1. clean RuAl(110), surface Ru atom (bonded to 6 Al and 4 Ru, and to F and Ta of the adsorbate; 0.1 Å above the adsorbate-free surface's top heavy atom; one of 2 alike) beside intact adsorbed TaF5, surface coverage 1.00 nm⁻²: r2SCAN ΔSCF on r2SCAN+rVV10 geometries (remark: its lab check passed, but had no case like this) Ru 3d5/2 chemical shift referenced to the substrate's own Ru 3d5/2 line 0.19 eV, initial-state contribution to the Ru 3d5/2 core-level shift relative to the substrate peak 0.23 eV, Ru 3d5/2 core-level shift from the substrate line (final-state part only) -0.04 eV